Simulation summary

According to RPBE ΔSCF on r²SCAN+rVV10 geometries, a surface Ti atom (bonded to 5 N, and to F of the adsorbate; 0.2 Å above the adsorbate-free surface's top heavy atom) beside the adsorbed product of the step WF6 → WF5* + F* on TiN(100) (clean surface) (coverage 0.86 per nm²) (remark: its lab check passed, but had no case like this; the program warned about the relaxation's electronic state; the product may have lower forms) has a Ti 2p3/2 BE shift from the substrate signal of 0.66 eV.

According to RPBE ΔSCF on r²SCAN+rVV10 geometries, a Ti atom (bonded to 4 Br, and to 4 Mo of the surface) of intact adsorbed TiBr4 on bare Mo(110) (coverage 0.89 per nm²) (remark: not checked against measurements; partly dissociated, with a bond stretched by over 18%; at best metastable, as a reacted form is lower; less sure for a transition metal in a compound) has an E<sub>B</sub>(Ti 2p3/2) + Φ(adsorbate-free surface) − E<sub>B</sub>(Ti 2p3/2 of Ti bonded to 4 Br in gas-phase TiBr<sub>4</sub>) of -5.36 eV.

At the PBEsol ΔSCF on r²SCAN+rVV10 geometries level, a surface Ti atom (bonded to 5 O, and to O of the adsorbate; 0.6 Å below the adsorbate-free surface's top heavy atom) beside intact adsorbed AlMe2(OiPr) on pristine anatase TiO<sub>2</sub>(101) (coverage 0.86 per nm²) (remark: its lab check passed, but had no case like this; less sure, as electrons probably drifted into a level that the hole pulls down; less sure for a transition metal in a compound) shows a Ti 2p3/2 BE shift from the substrate signal of -0.02 eV.

At the PBEsol ΔSCF on r²SCAN+rVV10 geometries level, a surface Ti atom (bonded to 7 Si, and to O of the adsorbate; 0.1 Å below the adsorbate-free surface's top heavy atom) beside reacted W(CO)6 (split into C6O5W (on Si and Ti) and O (on Si and Ti)) on clean C54-TiSi<sub>2</sub>(001) slab (coverage 0.64 per nm²) (remark: its lab check passed, but had no case like this; the thin slab distorts; the surface is metastable, as it has a lower form; other products may be lower) shows a Ti 2p3/2 BE shift from the substrate signal of 0.45 eV.

According to PBEsol ΔSCF on r²SCAN+rVV10 geometries, a Ti atom (in C6H14O2Ti; bonded to 2 O, and to 3 O of the surface) of the adsorbed product of the step O-H* + O-Ti(OiPr)3* → (O)2Ti(OiPr)2* + iPrOH (earlier: Ti(OiPr)4 binds at O-H and loses OiPr as iPrOH) on hydroxylated m-HfO<sub>2</sub>(-111) slab with 2.3 singly coordinated and 2.3 bridge-bonded OH groups per nm² of surface (coverage 0.76 per nm²) (remark: not checked against measurements; the product may have lower forms; less sure for a transition metal in a compound) has a core-level Ti 2p3/2 binding-energy shift (relative to Ti bonded to 4 O in gaseous Ti(OiPr)4) of -0.15 eV.

At the HSE06 ΔSCF on r²SCAN+rVV10 geometries level, a Ti atom (in I2Ti; bonded to 2 I, and to 2 O of the surface) of the adsorbed product of the step O-H* + O-TiI3* → (O)2TiI2* + HI (earlier: TiI4 binds at O-H and loses I as HI) on OH-terminated amorphous SiO<sub>2</sub> (4.1 OH nm⁻²) (coverage 0.69 per nm²) (remark: not checked against measurements; one small patch, and a learned potential made the glass; the surface is metastable, as it has a lower form; the product may have lower forms; less sure for a transition metal in a compound) shows a core-level Ti 2p3/2 binding-energy shift (relative to Ti bonded to 4 I in gaseous titanium tetraiodide) of 0.36 eV.

According to PBEsol ΔSCF on r²SCAN+rVV10 geometries, a Ti atom (in C6H15O3Ti; bonded to 3 O, and to 3 O of the surface) of the adsorbed product of the step O-Ti(OiPr)3* + H2O → O-Ti(OH)(OiPr)2* + iPrOH (earlier: Ti(OiPr)4 binds at O-H and loses OiPr as iPrOH) on amorphous Ta2O5 with 4.7 OH per nm² (coverage 0.79 per nm²) (remark: not checked against measurements; one small patch, and a learned potential made the glass; the surface is metastable, as it has a lower form; the product may have lower forms; less sure for a transition metal in a compound) has a core-level Ti 2p3/2 binding-energy shift (relative to Ti bonded to 4 O in gaseous Ti(OiPr)4) of -0.14 eV.

According to RPBE ΔSCF on r²SCAN+rVV10 geometries, a Ti atom (bonded to 4 N, and to 2 Al of the surface) of intact adsorbed Ti(NMe2)4 on bare Al(111) (coverage 0.91 per nm²) (remark: not checked against measurements; partly dissociated, with a bond stretched by over 18%; less sure for a transition metal in a compound) has a core-level Ti 2p3/2 binding-energy shift (relative to Ti bonded to 4 N in gaseous Ti(NMe2)4, after adding the adsorbate-free surface's work function) of -1.31 eV.